DFT results

Hf3NbN4 (R-3m), (0001) in-plane biaxial strain of -2%
functional: WC
remark: doubtful
density of states within about 0.2 eV of the Fermi level: 0.353 states/eV per atom

MnSnSe3 (R3)
functional: DFT (PBE)
density of states within about 0.2 eV of the Fermi level: 0.414 states/eV per atom
spin polarisation near the Fermi level: 11.39 %
largest spin moment on one atom: 3.997 μB